Computed values

PBEsol run on monoclinic Ca8 Co1 Ni3 (space group Pm) finished: density of electronic states g(E) within roughly 0.4 eV on either side of the Fermi level = 0.929 states/eV per atom, maximum atom-resolved spin moment = 0.086 μ_B, spin polarisation in the vicinity of the Fermi level = -12.73 %
r²SCAN+rVV10 run on Re1 Se1 Te1, sheet finished: avg. NN distance r_NN = 2.587 Å, thickness excluding van der Waals radii = 10.99 Å, a-axis lattice constant = 3.292 Å, mean distance between the rhenium site and the 6 closest atoms = 2.638 Å
PBEsol run on tetragonal Cu1 N2 Na5 (space group I4/mmm), at 6 GPa finished: mean atomic volume = 20 Å^3/atom
rVV10 run on C52H46O4 (space group P-1) (remark: without LO-TO splitting) finished: ω_max(Γ) = 3211 cm^-1
SevenNet-l3i5 (machine-learned potential) run on monoclinic Fe3 Nb2 Ni4 (space group C2/m) (remark: without LO-TO splitting) finished: ω_max(Γ) = 253 cm^-1
HSE12s+SOC run on M-fergusonite lutetium niobate, uniaxially strained by -1% along [010] finished: calculated bandgap = 5.6 eV
HSE06 run on tetragonal As2 Co5 Y2 (space group P4/mmm), using the Y2Co5P2 cell parameters finished: calculated bandgap = 0.0 eV
PBEsol run on orthorhombic Cd2 Pb3 S8 Sn3 (space group Pmm2), uniaxially strained by +1.5% along [100] finished: calculated bandgap = 0.0 eV
HSE06 run on tetragonal Nb2 Pt1 V1 (space group P4_2/mmc), moments aligned ferromagnetically finished: density of electronic states g(E) within roughly 0.4 eV on either side of the Fermi level = 0.568 states/eV per atom, spin polarisation in the vicinity of the Fermi level = 0.06 %, maximum atom-resolved spin moment = 1.171 μ_B
r2SCAN run on BaB2GeO6 (space group R-3) (remark: doubtful: two programs disagree under PBEsol) finished: electron band mass = 1.18 mₑ
PET-OMat-S (machine-learned potential) run on monoclinic Au4 Li3 Mn2 (space group C2/m) finished: lowest q = 0 optical phonon frequency ν_opt (minus sign if imaginary) = 53.90 cm^-1
TM run on tetragonal Ge2 O8 Ti1 Zr1 (space group I-4), ε_biax = -1.2% in the (001) plane (remark: doubtful) finished: electron band mass = 6.63 mₑ